DFT results

Within hybrid DFT (HSE06), Ca3PClIBr (space group Pmmm) is found to have a mean distance from I to its 4 nearest neighbours of 3.021 Å.